Calculated properties

compound & case & theory & remark & result \\
\hline
BH$_2$OC(CF$_3$)(CHC(CF$_3$)(O))(ads) → BHOC(CF$_3$)(CHC(CF$_3$)(O))(ads) + H(ads) on Ru(0001) & - & optB88-vdW//rev-vdW-DF2 & not checked against measurements & reaction energy with each species adsorbed separately -0.23 eV \\
Mo(cyclo-CCHCHCHCH)(CO)2(NO)* → Mo(CO)2(NO)* + cyclo-CCHCHCHCH* on Mo(110) & - & rev-vdW-DF2 & this method puts whole depositions too far uphill; a ligand is bound by another atom than usual & reaction energy with each species adsorbed separately 0.13 eV \\
the reaction CCHCH(C)O* → CCHCHO* + C* on Ir(111) & - & RPBE//rev-vdW-DF2 & not checked against measurements & reaction energy with each species adsorbed separately -0.85 eV \\
surface reaction CH$_3$F_ads → CH$_3$_ads + F_ads on single-crystal Rh(211) & - & r2SCAN+rVV10//rev-vdW-DF2 & not checked against measurements; the slab's lower magnetic state isn't used & reaction energy with each species adsorbed separately -1.34 eV \\
a-HfO$_2$ with an OH site density of 6.7 sites/nm² & reaction HfCl4 → HfCl3* + Cl* at a full inhibitor layer of 3-hexyne (bound by hexyne + H* → C6H11*; 2.5 per nm²), 1.19 nm² cell & ωB97M-V//r2SCAN+rVV10 & not checked against measurements; includes a rearrangement of the surface; one patch of a glass that a learned potential made & reaction energy to the adsorbed products, relative to the separated reactants -1.46 eV \\
Si(001)-(2×1):H with rebonded SB steps & reaction BH3(g) + H* → BH2* + H2(g) (exchange with a surface group; the two bonds swap partners) at a surface Si atom that is rebonded to a step, 4.73 nm² cell & rev-vdW-DF2//r2SCAN+rVV10 & not checked against measurements; other bonds change too & reaction energy from separated reactants to separated products -0.79 eV; energy of the adsorbed products relative to the separated reactants, before desorption -0.85 eV; E$_{des}$ (product) 0.06 eV \\
surface reaction CH$_2$C(OH)CHCO_ads → CH$_2$C(O)CHCO_ads + H_ads on single-crystal Ni(111) & - & r2SCAN+rVV10//rev-vdW-DF2 & not checked against measurements & reaction energy with each species adsorbed separately -0.63 eV \\
a-SiO$_2$ with an OH site density of 4.1 sites/nm² & reaction [C2H3O2]* + HfCpCl3 → Cl* + [C2H3O2]Hf(C5H5)Cl2 (HfCpCl3 = trichloro(cyclopentadienyl)hafnium) at a full inhibitor layer of acetic acid (bound by AcOH + OH* → C2H3O2* + H2O; 3.4 per nm²), 1.45 nm² cell & HSE06-D3(BJ)//r2SCAN+rVV10 & not checked against measurements; one patch of a glass that a learned potential made; the slab has a lower form & reaction energy to the adsorbed products, relative to the separated reactants -0.85 eV; reaction energy from the separated reactants to the separated products 0.30 eV \\
formation of Al(CH$_3$CH(CH$_2$)CH$_3$)F* and CH$_3$CH(CH$_2$)CH$_3$* from Al(CH$_3$CH(CH$_2$)CH$_3$)2F* on the Al$_3$Ti(110) slab terminated by Al atoms & - & optB88-vdW//rev-vdW-DF2 & this method puts whole depositions too far uphill & reaction energy with each species adsorbed separately -0.09 eV \\
clean W(110) & reaction [C2H5O]* + Hf(NMe2)4 → NMe2* + [C2H5O]Hf(NMe2)3 (Hf(NMe2)4 = tetrakis(dimethylamido)hafnium) at a full inhibitor layer of ethanol (bound by EtOH → C2H5O* + ½ H2; 6.7 per nm²), 1.48 nm² cell & optB88-vdW//r2SCAN+rVV10 & not checked against measurements & reaction energy to the adsorbed products, relative to the separated reactants 0.06 eV \\
(0001)-oriented 4H-SiC whose topmost Si atoms each carry one chemisorbed H & reaction Si-H* + RuCp2 → Si-Ru(C5H5)* + CpH (RuCp2 = bis(cyclopentadienyl)ruthenium), 0.98 nm² cell & rev-vdW-DF2//r2SCAN+rVV10 & not checked against measurements; on the hexagonally stacked one of this polytype's two terraces & reaction energy from the separated reactants to the separated products 1.54 eV \\
reaction of adsorbed SiN(CH$_3$)$_2$ with adsorbed H to give adsorbed HN(CH$_3$)$_2$ and adsorbed Si on the (100) surface of CoSi terminated by both Co and Si & - & rev-vdW-DF2 & not checked against measurements & reaction energy with each species adsorbed separately -0.33 eV \\